- gas-phase reaction PbI2 → PbI + I: PBE0-D3(BJ) Pb-I distance to the leaving ligand in the reactant 2.804 Å, total Wiberg-Mayer bond order to the leaving ligand 1.08, relaxed force constant of the bond that breaks 124 N/m, Bader charge on the leaving ligand in the reactant -0.45 e, electronic dissociation energy to unrelaxed fragments 298 kJ/mol